{"formula": "monoclinic ordered Hf0.75Ti0.25SSe", "sg": "Pm", "case": "atomically thin sheet, 1 layer", "xc": "HSE06+D3", "E_vac − E_VBM [eV]": 6.22}
{"formula": "tetragonal ordered AlP0.25As0.25Sb0.5", "sg": "I-4", "case": "neutral Sb vacancy (V_Sb) (site 2 of 2), 40-atom cell", "xc": "LDA", "remark": "doubtful: the moment doesn't fit the electron count, so bands are partly filled on this k-mesh", "net spin magnetic moment per cell [μB]": 0.712, "maximum local spin moment [μB]": 0.025}
{"formula": "RbCuCl3", "sg": "C2/c", "case": "neutral Cu vacancy (site 1 of 2), 40-atom cell", "xc": "r2SCAN", "net spin magnetic moment per cell [μB]": 5, "maximum local spin moment [μB]": 0.578}
{"formula": "monoclinic Zr2TaSe5Te", "sg": "Cm", "xc": "r2SCAN+D3(BJ)", "V/N [A^3/atom]": 25.2}